Computed values

V2B2N2(BF4)F3 in P-6c2, no. 188 by r2SCAN+U+rVV10 => atomic volume 12.8 Å3/atom
Au3Hg in P63/mmc, no. 194 by DFT (r2SCAN) => atomic volume 18.4 Å3/atom
CaSiTeO6 in P21/c, no. 14 by DFT (r2SCAN) => atomic volume 12.4 Å3/atom
MgGa6Al5Nb3O24 in Cm by DFT (r2SCAN) => atomic volume 11.0 Å3/atom